DFT results

PET-OMat-S (machine-learned potential) gives CaTi₂In₂Ga₂ (Imm2, #44) an aggregate shear-wave velocity VS of 2.531 km/s and a Debye temperature (elastic) of 307.0 K.